Computed values

formula & space group & case & expt. & functional & effective mass of electrons [m_0] \\
\hline
α-rhombohedral B & - & - & B (β-rhombohedral, R-3m): electron mass = 4.5 m_e & DFT-LDA & 1.84 \\
Rb$_4$BrF$_3$ & Pm$\bar{3}$m & - & - & DFT (PBEsol) & 0.46 \\
alpha-AlH$_3$ & - & under 20 GPa & - & LDA (VWN) & 0.33 \\
ZnCdSe$_2$ & P$\bar{4}$m2 & - & - & MS2 & 0.10 \\
In$_2$AgLiTe$_4$ & I$\bar{4}$ & - & - & DFT (PBEsol) & 0.10 \\
AlInN$_2$ & Pmc2$_1$ & in the unit cell of GaAlN$_2$ & - & DFT-LDA & 0.26 \\
hexagonal Li$_3$P & - & under biaxial strain of +1.5% in the (11$\bar{2}$0) plane, other dimensions fixed & - & WC & 0.30 \\
2H-SnS$_2$ & P$\bar{3}$m1 & -1% (0001) biaxial strain & - & PBE+D3 & 0.42 \\
BeMgSe$_2$ & P3m1 & - & - & DFT (PBE) & 0.20 \\
defect chalcopyrite Al$_2$HgTe$_4$ & - & - & - & r2SCAN meta-GGA & 0.28 \\
zinc blende ZnSe & - & -1.5% (001) biaxial strain & unstrained ZnSe (zincblende, F-43m): electron mass = 0.14 m_e & DFT (PBE) & 0.09 \\
NiTiSi & F$\bar{4}$3m & - & - & WC & 0.88 \\
wurtzite AlN & - & +2% (0001) biaxial strain & - & PBEsol+D3 & 0.29 \\
CaCN$_2$ & R$\bar{3}$m & - & - & DFT (PBE) & 0.62 \\
cristobalite-type BPO$_4$ & I$\bar{4}$ & under biaxial strain of +3% in the (100) plane, other dimensions fixed & - & DFT (PBEsol) & 0.58 \\
ScAgSe2 & P-3m1 & -0.75% biaxial strain in the (0001) plane & - & DFT (PBEsol) & 0.37 \\
SiC & P3m1 & at 5 GPa & SiC (alpha, wurtzite, P63mc) at ambient pressure: electron mass = 0.6 m_e (300 K) & mBJ & 0.39 \\
cubic BiK$_3$ & - & under 1 GPa & - & GLLB-SC & 0.17 \\
MgCN$_2$ & R$\bar{3}$m & - & - & r2SCAN meta-GGA & 0.94 \\
Al$_2$InPAs$_2$ & I$\bar{4}$m2 & +0.75% (001) biaxial strain & - & r2SCAN meta-GGA & 0.15 \\
cubic perovskite HgCsF$_3$ & Pm$\bar{3}$m & under 10 GPa & - & mBJ & 0.45 \\
AlGaSc$_2$N$_4$ & R3m & - & - & TPSS & 0.38 \\
cubic BP & - & - & electron mass = 0.67 m_e (zincblende, 300 K) & DFT-LDA & 0.30 \\
zinc blende SiGe & F$\bar{4}$3m & -0.5% (001) biaxial strain & - & DFT (PBEsol) & 0.26 \\
zinc blende GaP & - & - & electron mass = 0.35 m_e (zincblende, X minimum) & r2SCAN meta-GGA & 0.30 \\
NaNCO & R3m & +1.5% biaxial strain in the (0001) plane, other dimensions held & - & mBJ & 0.71 \\
GaAl2P2As & P3m1 & - & - & PBEsol+D3(BJ) & 0.32 \\
antifluorite Na$_2$O & - & - & - & DFT (PBEsol) & 0.32 \\
AgCs$_2$SbCl$_6$ double perovskite & Fm$\bar{3}$m & - & - & r2SCAN meta-GGA & 0.36 \\
Cd2SSe & P-4m2 & +1% uniaxial strain along [001] & - & AM05 & 0.08 \\
WSeTe & R3m & - & - & PBE+D3(BJ) & 0.43 \\
InAl2P2As & I-4m2 & on the lattice of InAl2P2Sb & - & DFT (PBEsol) & 0.09 \\